r²SCAN gives La2MgNi2 in No. 65 a V_zz(La) of 1.65 ×10²¹ V/m², a quadrupole asymmetry parameter for lanthanum of 0.87, a size of the La NMR quadrupolar coupling C_Q of 8.23 MHz, a maximum lanthanum nuclear quadrupole resonance (NQR) frequency of 1.62 MHz, a V_zz(Mg) of -0.95 ×10²¹ V/m² and a quadrupole asymmetry parameter for magnesium of 0.34.
r2SCAN+rVV10 predicts that C13H14Cl2N4OZn in P2/c has a V_zz(Zn) of 4.61 ×10²¹ V/m², a quadrupole asymmetry parameter for zinc of 0.14, a size of the Zn NMR quadrupolar coupling C_Q of 13.6 MHz, a maximum zinc nuclear quadrupole resonance (NQR) frequency of 4.06 MHz, a V_zz(O) of -12.2 ×10²¹ V/m² and a quadrupole asymmetry parameter for oxygen of 0.89.